DFT results

We ran r²SCAN ΔSCF on r²SCAN+rVV10 geometries on an I atom (bonded to Ti; accepting 2 H bonds from O; one of 4 alike) of intact adsorbed TiI4 on α-Al2O3 (0001) (hydroxylated, bridging OH: 15.3 nm⁻²) (θ = 0.73 nm⁻²) (remark: not checked against measurements) and found that its core-level I 3d5/2 binding-energy shift (relative to I bonded to Ti in gaseous titanium tetraiodide) is -3.33 eV, its initial-state part of the I 3d5/2 shift (relative to I bonded to Ti in gaseous titanium tetraiodide) is -2.41 eV and its final-state (screening) part of the I 3d5/2 shift (relative to I bonded to Ti in gaseous titanium tetraiodide) is -0.92 eV.
When an I atom (bonded to Hf; one of 4 alike) of intact adsorbed HfI4 on α-cristobalite SiO2(101) surface with 4.9 single silanol groups per nm² (θ = 0.61 nm⁻²) is calculated with PBEsol ΔSCF on r²SCAN+rVV10 geometries (remark: not checked against measurements), the I 3d5/2 core-level shift (CLS) from the line of I bound to Hf in gas-phase HfI4 is -1.07 eV.